Computed values

[r2SCAN] Al1 B6 Bi1 O18 Sr6 [R-3]: net moment = 0.00 μB/atom
[r2SCAN+rVV10] N1 Te3 Y3 [P2_1/c]: net moment = 0.00 μB/atom
[r2SCAN+rVV10] Ga2 O6 Sr3 [I4/mmm]: net moment = 0.00 μB/atom
[rev-vdW-DF2] Cl5 K1 [Cm]: net moment = 0.00 μB/atom
[r2SCAN+U] Bi2 Fe1 Ga1 O6 [P1]: net moment = 0.00 μB/atom
[r2SCAN] MAX-phase V2GeC: net moment = 0.00 μB/atom
[HSE06] Sn1 Sr2 [Fm-3m]: net moment = 0.00 μB/atom
[r2SCAN] Fe2 K3 Na1 O8 [P-3m1]: net moment = 0.00 μB/atom
[r2SCAN] In5 Pt1 Tb1 [P4/mmm] (remark: 4f moments left out): net moment = 0.00 μB/atom
[rev-vdW-DF2] Bi2 Te3 [C2/m]: net moment = 0.00 μB/atom
[r2SCAN] FeSi-type CoGe (remark: the magnetic order is undecided): net moment = 0.00 μB/atom
[r2SCAN] As1 Co1 S1 [Pmn2_1]: net moment = 0.00 μB/atom
[r2SCAN] H9 Ir2 Rb3 [P6_3/mmc]: net moment = 0.00 μB/atom
[r2SCAN] Au3 Bi4 O12 [Im-3]: net moment = 0.00 μB/atom
[r2SCAN] P1 Se4 Th5 [I4/m]: net moment = 0.00 μB/atom
[r2SCAN] Ni3In2S2 shandite: net moment = 0.00 μB/atom
[r2SCAN+U] O15 Pt2 V8 [C2/c]: net moment = 0.56 μB/atom
[r2SCAN] B2 Na3 O6 Sc1 [P2_1/c]: net moment = 0.00 μB/atom
[r2SCAN] Br6 Rb2 W1 [Fm-3m]: net moment = 0.00 μB/atom
[r2SCAN+rVV10] As2 S6 Sn1 [R3]: net moment = 0.00 μB/atom
[r2SCAN] Co6 Fe1 [R-3]: net moment = 1.94 μB/atom
[HSE06] As7 In8 P1 [F-43m]: net moment = 0.00 μB/atom
[r2SCAN] B1 Ho4 S3 [Cmmm] (remark: 4f moments left out): net moment = 0.00 μB/atom
[r2SCAN] Bi1 Ni2 Y5 [I4/mcm]: net moment = 0.00 μB/atom